Calculated properties

Task: estimate the DFT (PBEsol) result for the band of the symmetric C-H stretch of CH3 bonded to Si (3 modes per cell) at the reacting site before the step O-H* + HfCl4 → O-HfCl3* + HCl on α-cristobalite SiO2(101) with 2.4 OSiMe3 and 2.4 OH per nm² (1.6 nm² cell) (remark: not checked against measurements; one of several forms of this termination).
Answer: IR intensity per cell with the field normal to the surface 4.3 km/mol